Computed values

Formula, Symmetry, Case, Method, Remark, Result
dissociative ionization of gaseous HfH2F2 into HfH2F + F⁺ + 2 e⁻ by electron impact, -, -, r²SCAN-D4//ωB97X-D3(BJ), not checked against measurements; a structure keeps a stray imaginary mode, thermochemical threshold energy at 0 K 24.77 eV
SiF(CH3)2 adsorbed on Ir(111), -, -, rev-vdW-DF2, this method missed its lab check, "formation energy (against CH4(g), SiH4(g), HF(g) and H2(g)) -2.21 eV"
gas-phase reaction Si(NMe2)3(OiPr) → Si(NMe2)3(OH) + propene, -, -, CCSD(T)//PBE0-D3(BJ), not checked against measurements, reaction enthalpy at 298 K 63.4 kJ/mol
reaction CO* → C* + O* on Si-terminated tetragonal MoSi2(112), -, -, optB88-vdW//rev-vdW-DF2, the same calculation in rev-vdW-DF2 missed its lab check; the surface itself rearranges, activation barrier from the adsorbed reactant 0.74 eV; energy of the transition state relative to the gas-phase reactant 0.01 eV
"aqueous cleavage of the In-O bond of In(OH)2(H2O)-OSn(OH)3 (a cluster model of an oxide of In, Ga, Zn or Sn, such as IGZO or ITO) by HF", -, "extra explicit waters: 3, etchant: 1 M, path: new group binds to the metal first", PBE0-D3(BJ)/SMD//B3LYP-D4, "this method missed its lab check; the change with temperature is unreliable; the metal has fewer neighbors than in many solids, so may react far more easily than its film; the metal may hold too few waters; ωB97M-V's barriers on metals are below measured ones; forms with a further bridge, which can be much lower, were left out", "log10 of the Eyring rate per bond in s⁻¹ (80 °C, 1 mol/L of etchant) 6.2"
clean W(110) surface, -, "Mo(C6H6)2 adsorbed on a full inhibitor layer of butanethiol (bound by BuSH → C4H9* + S* + ½ H2; 2.7 per nm²), less one molecule per cell,, surface cell area 1.48 nm², p = 10 Pa", transition-state theory on optB88-vdW//r²SCAN+rVV10, "not checked against measurements; a structure isn't fully relaxed; the inhibitors move aside, over an unknown barrier; with estimated vibrations", "log10 of the equilibrium fractional coverage by the intact molecule, ignoring reactions (250 °C) 0.0"
(-111)-oriented monoclinic HfO2 after surface hydroxylation (2.3 × 10¹⁴ terminal and 2.3 × 10¹⁴ bridging OH groups/cm²), -, "surface O atom (bonded to 2 Hf, and to Hf of the adsorbate; 0.6 Å below the adsorbate-free surface's top heavy atom) beside the adsorbed product of the step O-H* + O-Hf(OH)3* → (O)2Hf(OH)2* + H2O (earlier: HfCl4 binds at O-H and loses Cl as HCl, then H2O replaces the grafted group's Cl with OH, releasing HCl (three times)), areal coverage of 0.76 per square nanometer", HSE06 ΔSCF on r²SCAN+rVV10 geometries, "its lab check passed, but had no case like this; the product may have lower forms", "core-level O 1s binding energy (from the vacuum level of the adsorbate-free surface, calibrated to one measured line) 535.59 eV; core-level O 1s binding-energy shift (relative to the substrate's own line) 0.39 eV"
3R-MoS2, R3m, "In on Mo's site, with the pure elements as reservoirs", HSE06, a hybrid suits this metal reservoir poorly; not checked against measurements, formation energy with Fermi level in mid gap 5.17 eV; most stable charge with Fermi level in mid gap -1 e; formation energy with Fermi level at valence band top (charge 0) 5.49 eV; formation energy with Fermi level at valence band top (charge -1) 5.84 eV; formation energy with Fermi level at valence band top (charge -2) 6.65 eV; formation energy with Fermi level at valence band top (charge -3) 7.91 eV
aqueous [B(C2H3O2)(OH)2], -, "trigonal planar, singlet, ligand bound by 1 carboxyl O; ligand, in any protonation state: acetate", B3LYP-D4/C-PCM with 12 explicit outer waters, -, mean bond length from B to the ligand's carboxyl O 1.419 Å; mean bond length from B to hydroxide 1.357 Å; number of hydrogen bonds donated to the outer waters 1; number of hydrogen bonds accepted from the outer waters 3
gas-phase ion-pair formation e⁻ + EtC≡CEt → CH3CH2CC⁻ + C2H5⁺ + e⁻, -, parent molecule: 3-hexyne, ωB97M-V//ωB97X-D3(BJ), not checked against measurements, thermochemical threshold energy at 0 K 10.46 eV
Rh, Fm-3m, "in biaxial tension in (110), equal strains in the plane, free along its normal", PBEsol, past the first instability in r2SCAN, mean in-plane true stress (at 10% biaxial strain) 36.8 GPa; mean in-plane true stress (at 12% biaxial strain) 39.1 GPa; mean in-plane true stress (at 14% biaxial strain) 40.1 GPa; mean in-plane true stress (at 16% biaxial strain) 39.9 GPa; mean in-plane true stress (at 18% biaxial strain) 38.8 GPa
sapphire (aluminum oxide), -, "C-on-O substitution, charge 0, spin 1, about C2 symmetry, nucleus: O with 4 Al at 1.86 to 1.95 Å, 2.91 Å from the atom with the most spin, mean of 2 alike", HSE06, -, principal ¹⁷O hyperfine value (smallest in size) -1.59 MHz; principal ¹⁷O hyperfine value (middle in size) -1.64 MHz; principal ¹⁷O hyperfine value (largest in size) -5.55 MHz; core-polarization part of the isotropic ¹⁷O hyperfine coupling 0.78 MHz
"zinc-blende ZnS(110) with 1 ML of H2S (one per surface Zn), one-third dissociated into SH and H", -, "band of the scissor of SH2 bonded to Zn (4 modes per cell), lateral cell size 1.2 nm²", r²SCAN+rVV10, -, harmonic wavenumber (intensity-weighted mean) 1165 cm-1; harmonic wavenumber with D in place of H 835 cm-1
CH2C(C)CC(CH)CH* → CH2C(C)CCCH* + CH* on Ru(10-15), -, -, harmonic transition-state theory on rev-vdW-DF2, this method missed its lab check on barriers, "log10 of the forward rate constant in s⁻¹ (200 °C) 7.2; log10 of the forward rate constant in s⁻¹ (300 °C) 8.3; log10 of the forward rate constant in s⁻¹ (400 °C) 9.0; log10 of the backward rate constant in s⁻¹ (300 °C, per site at unit coverages) -0.9"
hydroxylated m-ZrO2(-111) with 4.5 bridging OH/nm², -, "reaction MoCl5 → MoCl4* + Cl* at a full inhibitor layer of acetylacetone (enol) (bound by Hacac + OH* → C5H7O2* + H2O; 3.0 per nm²), less one molecule per cell,, surface cell area 1.33 nm², p = 10 Pa", transition-state theory on HSE06-D3(BJ)//r²SCAN+rVV10, "not checked against measurements; an unconfirmed saddle; the product can fall back, so it assumes a further step that takes 1 s; the reference layer relaxed to a lower form; with estimated vibrations", "log10 of the net rate per site in s⁻¹, ignoring competing reactions (250 °C) 4.1; log10 of the net rate per site in s⁻¹, ignoring competing reactions (400 °C) 3.9; log10 of the net rate per site in s⁻¹, ignoring competing reactions (550 °C) 1.0"
clean Mo(110) surface, -, "reaction Ru(tmm)(CO)3 → Ru(tmm)(CO)3* (between the inhibitors; Ru(tmm)(CO)3 = tricarbonyl(trimethylenemethane)ruthenium) at a full inhibitor layer of ethanol (bound by EtOH → C2H5O* + ½ H2; 5.9 per nm²), less one molecule per cell,, surface cell area 1.54 nm², p = 10 Pa", transition-state theory on optB88-vdW//r²SCAN+rVV10, "not checked against measurements; a lower path may exist; from a constrained structure, not a true saddle; the inhibitors move aside, over an unknown barrier; the reference layer relaxed to a lower form; the top may be a constrained point on the way into the layer; with estimated vibrations", "log10 of the net rate per site in s⁻¹, ignoring competing reactions (150 °C) -11.5; log10 of the net rate per site in s⁻¹, ignoring competing reactions (250 °C) -9.8; log10 of the net rate per site in s⁻¹, ignoring competing reactions (350 °C) -8.5"